DFT results

compound	system	functional	remark	result
amorphous Ga-Zn oxide (Ga:Zn = 1:2)	nearest metal to an H on metal at an O vacancy holding one H (charge -1; with two electrons trapped on metals)	r2SCAN ΔSCF	not checked against measurements; a learned potential made the glass; some sites may ionize in a larger cell; some sites include a lasting rearrangement of the glass; most sites are probably less stable than at charge +1	1σ width of the Ga 2p core-level shift (CLS) distribution for the 10 sites where that species is Ga 0.37 eV; 1σ width of the Zn 2p core-level shift (CLS) distribution for the 13 sites where that species is Zn 0.18 eV
a-In–Ga–Zn–O with cation ratio In:Ga:Zn = 4:2:3	nearest metal to an H on metal at an O vacancy holding one H (charge -1; with two electrons trapped on metals)	LAK ΔSCF on r2SCAN geometries	not checked against measurements; a learned potential made the glass; some sites may ionize in a larger cell; some sites include a lasting rearrangement of the glass; most sites are probably less stable than at charge +1	1σ width of the Ga 2p core-level shift (CLS) distribution for the 8 sites where that species is Ga 0.26 eV
amorphous In-Ga-Zn oxide (In:Ga:Zn = 1:4:1)	nearest metal to an H on metal at an O vacancy holding one H (charge +1)	r2SCAN ΔSCF	not checked against measurements; a learned potential made the glass	1σ width of the Ga 2p core-level shift (CLS) distribution for the 21 sites where that species is Ga 0.31 eV